{"formula": "gas-phase reaction CF2C(OH)CHC(CF3)OH → CF2CCHC(CF3)O + H2O", "xc": "PBE0-D3(BJ)", "remark": "not checked against measurements", "ΔH_rxn at 298 K [kJ/mol]": 133.9, "ΔS_rxn (298 K, 1 bar) [J/(mol K)]": 166}
{"formula": "gas-phase protolysis Si(CH3)(N(CH3)2)(OCH3)2 + CH3OH → Si(N(CH3)2)(OCH3)3 + CH4", "xc": "PBE0-D3(BJ)//ωB97X-D3(BJ)", "heat of reaction ΔH at 298 K [kJ/mol]": -108.8}
{"formula": "reaction of SiH₂Cl₂ with PH₃ to form PH₂SiH₂Cl and HCl in the gas phase", "xc": "CCSD(T)//ωB97X-D3(BJ)", "heat of reaction ΔH at 298 K [kJ/mol]": 72.9}
{"formula": "reaction of TaF₅ with CH₃CH₂OH to form Ta(CH₃CH₂O)F₄ and HF in the gas phase", "xc": "CCSD(T)//ωB97X-D3(BJ)", "remark": "the same calculation in ωB97M-V missed its lab check on transition metals' reaction enthalpies", "heat of reaction ΔH at 298 K [kJ/mol]": -2.7}
{"formula": "reaction of Al(C₂H₅)₂I with HI to form Al(C₂H₅)I₂ and C₂H₆ in the gas phase", "xc": "PBE0-D3(BJ)//ωB97X-D3(BJ)", "heat of reaction ΔH at 298 K [kJ/mol]": -155.5}
{"formula": "gas-phase abstraction Ir(Me-amd)(CO)₂ + OH → Ir(CH₃NC(CH₃)NCH₂)(CO)₂ + H₂O", "case": "Me-amd: N,N'-dimethylacetamidinate", "xc": "ωB97M-V//ωB97X-D3(BJ)", "remark": "this method missed its lab check on transition metals' reaction enthalpies", "heat of reaction ΔH at 298 K [kJ/mol]": -124.5, "Gibbs free energy change for the reaction at 100 °C and 1 bar [kJ/mol]": -121.7, "Gibbs free energy change for the reaction at 200 °C and 1 bar [kJ/mol]": -121.8, "Gibbs free energy change for the reaction at 300 °C and 1 bar [kJ/mol]": -122.0, "Gibbs free energy change for the reaction at 400 °C and 1 bar [kJ/mol]": -122.3}
{"formula": "vapor-phase conversion of BCl(CH₃)₂ and Al(CH₃)₃ into B(CH₃)₃ and Al(CH₃)₂Cl by exchange of ligands", "xc": "PW6B95-D3(BJ)//ωB97X-D3(BJ)", "remark": "not checked against measurements", "heat of reaction ΔH at 298 K [kJ/mol]": -75.7}
{"formula": "gas-phase ligand exchange Ni(CH2CHCH2)Cp + Ga(CH3)3 → Ni(CH3)Cp + Ga(CH2CHCH2)(CH3)2", "xc": "r2SCAN-D4//ωB97X-D3(BJ)", "remark": "not checked against measurements", "heat of reaction ΔH at 298 K [kJ/mol]": 146.6}
{"formula": "gas-phase reaction MoCl5 + Si(OH)(NH2)3 → Mo(OSi(NH2)3)Cl4 + HCl", "case": "second reactant: a molecular model of a silanol on nitride; surface modeled: silicon nitride", "xc": "PW6B95-D3(BJ)//ωB97X-D3(BJ)", "remark": "not checked against measurements; the new group bends back onto the metal, which a surface may not allow", "heat of reaction ΔH at 298 K [kJ/mol]": -88.5}
{"formula": "reaction of Hf(NH₂)I₃ with NH₃ to form Hf(NH₂)₂I₂ and HI in the gas phase", "xc": "r2SCAN-D4//ωB97X-D3(BJ)", "remark": "the same calculation in ωB97M-V missed its lab check on transition metals' reaction enthalpies", "heat of reaction ΔH at 298 K [kJ/mol]": 65.8}
{"formula": "ligand-exchange channel leading from Si(CH₃)₃(N(CH₃)₂) + SiCl(CH₃)₃ to SiCl(CH₃)₂(N(CH₃)₂) + Si(CH₃)₄ in the gas phase", "xc": "ωB97M-V//ωB97X-D3(BJ)", "remark": "not checked against measurements", "heat of reaction ΔH at 298 K [kJ/mol]": -8.6, "Gibbs free energy change for the reaction at 100 °C and 1 bar [kJ/mol]": -2.7, "Gibbs free energy change for the reaction at 200 °C and 1 bar [kJ/mol]": -1.1, "Gibbs free energy change for the reaction at 300 °C and 1 bar [kJ/mol]": 0.5, "Gibbs free energy change for the reaction at 400 °C and 1 bar [kJ/mol]": 2.1}
{"formula": "gas-phase ligand exchange Ir(EtCp)(cod) + AlH3 → IrH(cod) + AlH2(EtCp)", "case": "cod: 1,5-cyclooctadiene", "xc": "PW6B95-D3(BJ)//ωB97X-D3(BJ)", "remark": "not checked against measurements", "heat of reaction ΔH at 298 K [kJ/mol]": 137.4}
{"formula": "gas-phase protolysis Ir(CH2CHCHCH2)Cp + HCOOH → Ir(CH2CHCHCH2)(HCOO) + CpH", "xc": "r2SCAN-D4//ωB97X-D3(BJ)", "remark": "the same calculation in ωB97M-V missed its lab check on transition metals' reaction enthalpies", "heat of reaction ΔH at 298 K [kJ/mol]": 107.5}
{"formula": "gas-phase oxidative addition Pt(acac)2 + CH3CH2I → Pt(C2H5)(acac)2I", "case": "acac: acetylacetonate", "xc": "PW6B95-D3(BJ)//ωB97X-D3(BJ)", "remark": "the same calculation in ωB97M-V missed its lab check on transition metals' reaction enthalpies", "heat of reaction ΔH at 298 K [kJ/mol]": -24.4}
{"formula": "gas-phase reaction Si(CH3)3(OCH3) + SiCl(OSiH3)3 → SiCl(CH3)3 + Si(OCH3)(OSiH3)3", "case": "second reactant: a molecular model of a chloride; surface modeled: silica", "xc": "r2SCAN-D4//ωB97X-D3(BJ)", "remark": "not checked against measurements", "heat of reaction ΔH at 298 K [kJ/mol]": -24.5}
{"formula": "gas-phase oxidative addition Rh(MeCp) + GeH4 → RhH(GeH3)(MeCp)", "xc": "PBE0-D3(BJ)//ωB97X-D3(BJ)", "remark": "the same calculation in ωB97M-V missed its lab check on transition metals' reaction enthalpies; a species has a lower, rearranged form; a species has a lower isomer", "heat of reaction ΔH at 298 K [kJ/mol]": -175.6}
{"formula": "reaction of InFI₂ with HI to form InI₃ and HF in the gas phase", "xc": "PW6B95-D3(BJ)//ωB97X-D3(BJ)", "heat of reaction ΔH at 298 K [kJ/mol]": -83.1}
{"formula": "abstraction SiHCl₃(g) + GeH₃(g) → SiHCl₂(g) + GeH₃Cl(g)", "xc": "ωB97M-V//ωB97X-D3(BJ)", "heat of reaction ΔH at 298 K [kJ/mol]": 60.5, "Gibbs free energy change for the reaction at 100 °C and 1 bar [kJ/mol]": 54.3, "Gibbs free energy change for the reaction at 200 °C and 1 bar [kJ/mol]": 52.7, "Gibbs free energy change for the reaction at 300 °C and 1 bar [kJ/mol]": 51.2, "Gibbs free energy change for the reaction at 400 °C and 1 bar [kJ/mol]": 49.6}
{"formula": "gas-phase reaction MoH2Cp2 + Si(NH2)(OSiH3)3 → MoH(NHSi(OSiH3)3)Cp2 + H2", "case": "second reactant: a molecular model of an amino group on oxide; surface modeled: silicon oxynitride", "xc": "PW6B95-D3(BJ)//ωB97X-D3(BJ)", "remark": "not checked against measurements", "heat of reaction ΔH at 298 K [kJ/mol]": 12.6}
{"formula": "gas-phase silylation Cu(hfac)(cod) + SiH4 → Cu(SiH3)(cod) + Hhfac", "case": "Hhfac: hexafluoroacetylacetone (enol), cod: 1,5-cyclooctadiene, hfac: hexafluoroacetylacetonate", "xc": "PBE0-D3(BJ)//ωB97X-D3(BJ)", "remark": "not checked against measurements", "heat of reaction ΔH at 298 K [kJ/mol]": 135.1}
{"formula": "vapor-phase conversion of ScCl₃ and SiF₄ into ScCl₂F and SiClF₃ by exchange of ligands", "xc": "r2SCAN-D4//ωB97X-D3(BJ)", "remark": "not checked against measurements", "heat of reaction ΔH at 298 K [kJ/mol]": 35.4}
{"formula": "gas-phase protolysis MoO2(acac)2 + CH3OH → MoO2(CH3O)(acac) + Hacac", "case": "Hacac: acetylacetone (enol), acac: acetylacetonate", "xc": "r2SCAN-D4//ωB97X-D3(BJ)", "remark": "the same calculation in ωB97M-V missed its lab check on transition metals' reaction enthalpies", "heat of reaction ΔH at 298 K [kJ/mol]": 16.5}
{"formula": "gas-phase protolysis Cu(iPr-amd) + HN(CH3)2 → Cu(N(CH3)2) + HiPr-amd", "case": "HiPr-amd: N,N'-diisopropylacetamidine, iPr-amd: N,N'-diisopropylacetamidinate", "xc": "PBE0-D3(BJ)//ωB97X-D3(BJ)", "remark": "the same calculation in ωB97M-V missed its lab check on transition metals' reaction enthalpies", "heat of reaction ΔH at 298 K [kJ/mol]": 75.6}
{"formula": "homogeneous gas reaction HfI₄ + GeH₂ → Hf(GeH₂I)I₃ (bond insertion)", "xc": "CCSD(T)//ωB97X-D3(BJ)", "remark": "the same calculation in ωB97M-V missed its lab check on transition metals' reaction enthalpies; the bond is only partly broken in the product", "heat of reaction ΔH at 298 K [kJ/mol]": -120.9}
{"formula": "homogeneous gas reaction SiF₄ + SiHCl → SiHClFSiF₃ (bond insertion)", "xc": "ωB97M-V//ωB97X-D3(BJ)", "heat of reaction ΔH at 298 K [kJ/mol]": -146.3, "Gibbs free energy change for the reaction at 100 °C and 1 bar [kJ/mol]": -94.2, "Gibbs free energy change for the reaction at 200 °C and 1 bar [kJ/mol]": -79.5, "Gibbs free energy change for the reaction at 300 °C and 1 bar [kJ/mol]": -64.9, "Gibbs free energy change for the reaction at 400 °C and 1 bar [kJ/mol]": -50.4}
{"formula": "gas-phase reaction Ru(dmbd)(CO)2 + C6H5OH → RuH(OC6H5)(dmbd)(CO)2", "case": "second reactant: a molecular model of a phenolic hydroxyl; surface modeled: an oxidised carbon mask, or a resist; dmbd: 2,3-dimethylbutadiene", "xc": "PW6B95-D3(BJ)//ωB97X-D3(BJ)", "remark": "not checked against measurements", "heat of reaction ΔH at 298 K [kJ/mol]": -25.2}
{"formula": "the gas-phase protolysis RuCp2 + CH3SH → Ru(CH3S)Cp + CpH", "xc": "r2SCAN-D4//ωB97X-D3(BJ)", "remark": "the same calculation in ωB97M-V missed its lab check on transition metals' reaction enthalpies", "heat of reaction ΔH at 298 K [kJ/mol]": 196.4}
{"formula": "vapor-phase conversion of In(CH₃)₃ and SiCl(CH₃)₃ into In(CH₃)₂Cl and Si(CH₃)₄ by exchange of ligands", "xc": "ωB97M-V//ωB97X-D3(BJ)", "remark": "not checked against measurements", "heat of reaction ΔH at 298 K [kJ/mol]": -48.7, "Gibbs free energy change for the reaction at 100 °C and 1 bar [kJ/mol]": -40.1, "Gibbs free energy change for the reaction at 200 °C and 1 bar [kJ/mol]": -38.1, "Gibbs free energy change for the reaction at 300 °C and 1 bar [kJ/mol]": -36.1, "Gibbs free energy change for the reaction at 400 °C and 1 bar [kJ/mol]": -34.2}
{"formula": "the gas-phase protolysis Si(CH3)4 + CH3OH → Si(CH3)3(OCH3) + CH4", "xc": "PW6B95-D3(BJ)//ωB97X-D3(BJ)", "heat of reaction ΔH at 298 K [kJ/mol]": -110.1}
{"formula": "the gas-phase protolysis InF3 + CH3SH → In(CH3S)F2 + HF", "xc": "PBE0-D3(BJ)//ωB97X-D3(BJ)", "heat of reaction ΔH at 298 K [kJ/mol]": -53.3}
{"formula": "gas-phase oxidative addition Ru(chd)(CO)2 + PH3 → RuH(PH2)(chd)(CO)2", "case": "chd: 1,3-cyclohexadiene", "xc": "PBE0-D3(BJ)//ωB97X-D3(BJ)", "remark": "the same calculation in ωB97M-V missed its lab check on transition metals' reaction enthalpies; a species has a lower, rearranged form; the path may end in a higher isomer of the product", "heat of reaction ΔH at 298 K [kJ/mol]": -78.8}
{"formula": "the gas-phase insertion Ru(CH3)Cp(CO)2 + SiCl2 → Ru(SiCl2CH3)Cp(CO)2", "xc": "ωB97M-V//ωB97X-D3(BJ)", "remark": "this method missed its lab check on transition metals' reaction enthalpies", "heat of reaction ΔH at 298 K [kJ/mol]": -303.4, "Gibbs free energy change for the reaction at 100 °C and 1 bar [kJ/mol]": -232.3, "Gibbs free energy change for the reaction at 200 °C and 1 bar [kJ/mol]": -212.6, "Gibbs free energy change for the reaction at 300 °C and 1 bar [kJ/mol]": -192.9, "Gibbs free energy change for the reaction at 400 °C and 1 bar [kJ/mol]": -173.4}